Simulation summary

1. YPdZnGe2 in I-4m2, Cu atom occupying a Pd lattice site, 1 in 5: HSE06 hybrid DFT density of states within about 0.4 eV of the Fermi level 0.169 states/eV per atom